Crystal, Symmetry, Functional, Result
antiperovskite AlLa₃N, Pm3̄m, r²SCAN, resistivity rise at 300 K 0.36 % per K; resistivity at 77 K 6.9 μΩ cm; resistivity of 8nm wire along best of three axes at 300 K 57 μΩ cm; current weighted mean free path at 300 K 6.0 nm; Drude lifetime at 300 K 12 fs; electronic thermal conductivity by Wiedemann Franz at 300 K 19 W/(m K)
cubic SbSnV₆, Pm3̄, PBEsol + SOC, resistivity rise at 300 K 0.38 % per K; resistivity at 77 K 11 μΩ cm; resistivity of 8nm wire along best of three axes at 300 K 100 μΩ cm; current weighted mean free path at 300 K 2.0 nm; Drude lifetime at 300 K 7.2 fs; electronic thermal conductivity by Wiedemann Franz at 300 K 8.5 W/(m K)
Sm3Ru2Ge4, C2/m, r²SCAN, resistivity rise at 300 K 0.35 % per K; resistivity at 77 K 12 μΩ cm; resistivity of 8nm wire along best of three axes at 300 K 77 μΩ cm; current weighted mean free path at 300 K 3.9 nm; Drude lifetime at 300 K 9.5 fs; electronic thermal conductivity by Wiedemann Franz at 300 K 11 W/(m K)
tetragonal Ga₅NiY, P4/mmm, r²SCAN, resistivity rise at 300 K 0.35 % per K; resistivity at 77 K 3.0 μΩ cm; resistivity of 8nm wire along best of three axes at 300 K 25 μΩ cm; current weighted mean free path at 300 K 7.7 nm; Drude lifetime at 300 K 8.5 fs; electronic thermal conductivity by Wiedemann Franz at 300 K 44 W/(m K)
tetragonal Ge₃IrSr, I4mm, PBEsol + SOC, resistivity rise at 300 K 0.36 % per K; resistivity at 77 K 5.0 μΩ cm; resistivity of 8nm wire along best of three axes at 300 K 34 μΩ cm; current weighted mean free path at 300 K 7.8 nm; Drude lifetime at 300 K 11 fs; electronic thermal conductivity by Wiedemann Franz at 300 K 26 W/(m K)
tetragonal GaHf₂, I4/mcm, PBEsol + SOC, resistivity rise at 300 K 0.35 % per K; resistivity at 77 K 6.9 μΩ cm; resistivity of 8nm wire along best of three axes at 300 K 28 μΩ cm; current weighted mean free path at 300 K 3.5 nm; Drude lifetime at 300 K 8.1 fs; electronic thermal conductivity by Wiedemann Franz at 300 K 20 W/(m K)
tetragonal TmZn₁₂, I4/mmm, r²SCAN, resistivity rise at 300 K 0.35 % per K; resistivity at 77 K 1.9 μΩ cm; resistivity of 8nm wire along best of three axes at 300 K 15 μΩ cm; current weighted mean free path at 300 K 16 nm; Drude lifetime at 300 K 14 fs; electronic thermal conductivity by Wiedemann Franz at 300 K 73 W/(m K)
gamma-Nb4N3, I4/mmm, r²SCAN, resistivity rise at 300 K 0.38 % per K; resistivity at 77 K 5.3 μΩ cm; resistivity of 8nm wire along best of three axes at 300 K 46 μΩ cm; current weighted mean free path at 300 K 3.4 nm; Drude lifetime at 300 K 4.5 fs; electronic thermal conductivity by Wiedemann Franz at 300 K 20 W/(m K)
LuZnSn2, P4/nmm, r²SCAN, resistivity rise at 300 K 0.34 % per K; resistivity at 77 K 5.6 μΩ cm; resistivity of 8nm wire along best of three axes at 300 K 39 μΩ cm; current weighted mean free path at 300 K 6.0 nm; Drude lifetime at 300 K 6.1 fs; electronic thermal conductivity by Wiedemann Franz at 300 K 28 W/(m K)
BaCu8As4, I4/m, PBEsol, resistivity rise at 300 K 0.35 % per K; resistivity at 77 K 6.3 μΩ cm; resistivity of 8nm wire along best of three axes at 300 K 30 μΩ cm; current weighted mean free path at 300 K 6.4 nm; Drude lifetime at 300 K 13 fs; electronic thermal conductivity by Wiedemann Franz at 300 K 22 W/(m K)
orthorhombic S₂Sc₃Si, Immm, r²SCAN, resistivity rise at 300 K 0.40 % per K; resistivity at 77 K 1.6 μΩ cm; resistivity of 8nm wire along best of three axes at 300 K 28 μΩ cm; current weighted mean free path at 300 K 11 nm; Drude lifetime at 300 K 16 fs; electronic thermal conductivity by Wiedemann Franz at 300 K 42 W/(m K)
Sc3As2Te, P63/mmc, r²SCAN, resistivity rise at 300 K 0.38 % per K; resistivity at 77 K 2.4 μΩ cm; resistivity of 8nm wire along best of three axes at 300 K 29 μΩ cm; current weighted mean free path at 300 K 14 nm; Drude lifetime at 300 K 28 fs; electronic thermal conductivity by Wiedemann Franz at 300 K 35 W/(m K)
hexagonal In₃La₃NiPt₂, P6̄2m, r²SCAN, resistivity rise at 300 K 0.34 % per K; resistivity at 77 K 16 μΩ cm; resistivity of 8nm wire along best of three axes at 300 K 59 μΩ cm; current weighted mean free path at 300 K 2.9 nm; Drude lifetime at 300 K 5.8 fs; electronic thermal conductivity by Wiedemann Franz at 300 K 9.4 W/(m K)
tetragonal Ru₄Sn₆Y, I4̄2m, r²SCAN, resistivity rise at 300 K 0.35 % per K; resistivity at 77 K 50 μΩ cm; resistivity of 8nm wire along best of three axes at 300 K 280 μΩ cm; current weighted mean free path at 300 K 1.6 nm; Drude lifetime at 300 K 7.6 fs; electronic thermal conductivity by Wiedemann Franz at 300 K 2.7 W/(m K)
ThAu2, P6/mmm, r²SCAN, resistivity rise at 300 K 0.34 % per K; resistivity at 77 K 4.9 μΩ cm; resistivity of 8nm wire along best of three axes at 300 K 33 μΩ cm; current weighted mean free path at 300 K 8.0 nm; Drude lifetime at 300 K 11 fs; electronic thermal conductivity by Wiedemann Franz at 300 K 34 W/(m K)
TiAl3, I4/mmm, r²SCAN, resistivity rise at 300 K 0.42 % per K; resistivity at 77 K 0.94 μΩ cm; resistivity of 8nm wire along best of three axes at 300 K 32 μΩ cm; current weighted mean free path at 300 K 17 nm; Drude lifetime at 300 K 32 fs; electronic thermal conductivity by Wiedemann Franz at 300 K 53 W/(m K)
orthorhombic B₄Ta₃, Immm, PBEsol + SOC, resistivity rise at 300 K 0.44 % per K; resistivity at 77 K 1.1 μΩ cm; resistivity of 8nm wire along best of three axes at 300 K 20 μΩ cm; current weighted mean free path at 300 K 11 nm; Drude lifetime at 300 K 14 fs; electronic thermal conductivity by Wiedemann Franz at 300 K 69 W/(m K)
rock-salt hafnium carbide, Fm3̄m, r²SCAN, resistivity rise at 300 K 0.51 % per K; resistivity at 77 K 0.96 μΩ cm; current weighted mean free path at 300 K 25 nm; Drude lifetime at 300 K 28 fs; electronic thermal conductivity by Wiedemann Franz at 300 K 56 W/(m K); plasma energy 3.7 eV
tetragonal B₄Ru₄Y, I4₁/acd, PBEsol, resistivity rise at 300 K 0.41 % per K; resistivity at 77 K 17 μΩ cm; resistivity of 8nm wire along best of three axes at 300 K 140 μΩ cm; current weighted mean free path at 300 K 1.3 nm; Drude lifetime at 300 K 6.6 fs; electronic thermal conductivity by Wiedemann Franz at 300 K 5.1 W/(m K)
CuAl2-type NiTa₂, I4/mcm, r²SCAN, resistivity rise at 300 K 0.36 % per K; resistivity at 77 K 6.9 μΩ cm; current weighted mean free path at 300 K 3.1 nm; Drude lifetime at 300 K 7.7 fs; electronic thermal conductivity by Wiedemann Franz at 300 K 18 W/(m K); plasma energy 4.0 eV
hexagonal niobium monosulfide, P6̄m2, r²SCAN, resistivity rise at 300 K 0.39 % per K; resistivity at 77 K 2.1 μΩ cm; resistivity of 8nm wire along best of three axes at 300 K 19 μΩ cm; current weighted mean free path at 300 K 4.6 nm; Drude lifetime at 300 K 7.1 fs; electronic thermal conductivity by Wiedemann Franz at 300 K 40 W/(m K)
Mg2ZrN2, P-3m1, r²SCAN, resistivity rise at 300 K 0.47 % per K; resistivity at 77 K 1.0 μΩ cm; resistivity of 8nm wire along best of three axes at 300 K 25 μΩ cm; current weighted mean free path at 300 K 15 nm; Drude lifetime at 300 K 18 fs; electronic thermal conductivity by Wiedemann Franz at 300 K 44 W/(m K)
La2IrPt3Al4, P-4m2, r²SCAN, resistivity rise at 300 K 0.36 % per K; resistivity at 77 K 9.9 μΩ cm; resistivity of 8nm wire along best of three axes at 300 K 55 μΩ cm; current weighted mean free path at 300 K 3.2 nm; Drude lifetime at 300 K 6.1 fs; electronic thermal conductivity by Wiedemann Franz at 300 K 14 W/(m K)
hexagonal hafnium, P6₃/mmc, PBEsol + SOC, resistivity rise at 300 K 0.34 % per K; resistivity at 77 K 12 μΩ cm; resistivity of 8nm wire along best of three axes at 300 K 67 μΩ cm; current weighted mean free path at 300 K 1.8 nm; Drude lifetime at 300 K 4.3 fs; electronic thermal conductivity by Wiedemann Franz at 300 K 13 W/(m K)
cubic Cu₄MgY, F4̄3m, r²SCAN, resistivity rise at 300 K 0.36 % per K; resistivity at 77 K 2.2 μΩ cm; resistivity of 8nm wire along best of three axes at 300 K 28 μΩ cm; current weighted mean free path at 300 K 11 nm; Drude lifetime at 300 K 17 fs; electronic thermal conductivity by Wiedemann Franz at 300 K 55 W/(m K)
tetragonal GeNPdSr, P4/nmm, r²SCAN, resistivity rise at 300 K 0.38 % per K; resistivity at 77 K 4.5 μΩ cm; resistivity of 8nm wire along best of three axes at 300 K 45 μΩ cm; current weighted mean free path at 300 K 8.9 nm; Drude lifetime at 300 K 12 fs; electronic thermal conductivity by Wiedemann Franz at 300 K 21 W/(m K)
hexagonal MoNiP₂, P6₃/mmc, r²SCAN, resistivity rise at 300 K 0.39 % per K; resistivity at 77 K 2.5 μΩ cm; resistivity of 8nm wire along best of three axes at 300 K 40 μΩ cm; current weighted mean free path at 300 K 11 nm; Drude lifetime at 300 K 19 fs; electronic thermal conductivity by Wiedemann Franz at 300 K 34 W/(m K)
CsCl-type RhZn, -, r²SCAN, resistivity rise at 300 K 0.35 % per K; resistivity at 77 K 0.82 μΩ cm; resistivity of 8nm wire along best of three axes at 300 K 15 μΩ cm; current weighted mean free path at 300 K 17 nm; Drude lifetime at 300 K 20 fs; electronic thermal conductivity by Wiedemann Franz at 300 K 160 W/(m K)
tetragonal yttrium platinum borocarbide, I4/mmm, PBEsol + SOC, resistivity rise at 300 K 0.40 % per K; resistivity at 77 K 7.1 μΩ cm; resistivity of 8nm wire along best of three axes at 300 K 63 μΩ cm; current weighted mean free path at 300 K 3.4 nm; Drude lifetime at 300 K 4.5 fs; electronic thermal conductivity by Wiedemann Franz at 300 K 15 W/(m K)
tetragonal Au₂CaSi₂, I4/mmm, PBEsol + SOC, resistivity rise at 300 K 0.36 % per K; resistivity at 77 K 2.7 μΩ cm; resistivity of 8nm wire along best of three axes at 300 K 28 μΩ cm; current weighted mean free path at 300 K 10 nm; Drude lifetime at 300 K 11 fs; electronic thermal conductivity by Wiedemann Franz at 300 K 49 W/(m K)
orthorhombic Ga₁₀NiPr₃, Pmmm, r²SCAN, resistivity rise at 300 K 0.35 % per K; resistivity at 77 K 7.1 μΩ cm; resistivity of 8nm wire along best of three axes at 300 K 45 μΩ cm; current weighted mean free path at 300 K 8.2 nm; Drude lifetime at 300 K 11 fs; electronic thermal conductivity by Wiedemann Franz at 300 K 20 W/(m K)
alpha-tungsten carbide, -, PBEsol + SOC, resistivity rise at 300 K 0.53 % per K; resistivity at 77 K 0.85 μΩ cm; resistivity of 8nm wire along best of three axes at 300 K 37 μΩ cm; current weighted mean free path at 300 K 24 nm; Drude lifetime at 300 K 41 fs; electronic thermal conductivity by Wiedemann Franz at 300 K 56 W/(m K)